wurtzite AlN, Os dopant on an Al site, charge +2, spin 1/2, about Cs symmetry, nucleus: Al with 4 N at 1.87 to 1.95 Å, 3.25 Å from the atom with the most spin, mean of 2 alike | r2SCAN on HSE06 geometries | ²⁷Al quadrupolar coupling constant 5.31 MHz | spin-up minus spin-down electron count in the atom's Voronoi cell 0.006 electrons
amorphous In-Ga-O with In:Ga = 2:1, O atom (bonded to 3 In and 1 Ga; 3.99 Å from the defect) (the lower in coupling of 2 such) at interstitial H (charge -1; as H on metal; nearest metals Ga at 1.6 Å, In at 2.5 Å, In at 2.8 Å, In at 3.0 Å and Ga at 3.2 Å) | r2SCAN meta-GGA (remark: such values missed their lab check; a learned potential made the glass; usually not the lowest form at this charge) | ¹⁷O NMR quadrupolar coupling parameter C_Q -2.95 MHz | EFG asymmetry parameter η 0.46
gaseous ZnMe(OMe), name: methoxo(methyl)zinc | G0W0@ωB97X-D3(BJ)//ωB97X-D3(BJ) | ionisation energy of occupied level 1, counted from the highest, degenerate levels grouped 9.8 eV
•N≡Si2Ga dangling bond with an added H, near the interface of Si3N4 on polar-face Al0.25Ga0.75N, 1.3 Å into the amorphous Si3N4 from interface 1, the metal face, (0001), of Al0.25Ga0.75N against Si3N4 | HSE06 hybrid DFT (remark: one site in one model; the carrier is trapped on other atoms nearby; a lower structure may be missing; a form with H as a separate proton is probably lower; not checked against measurements) | dissociation energy for release of a free H atom, defect charge q = 0 in both initial and final states 4.47 eV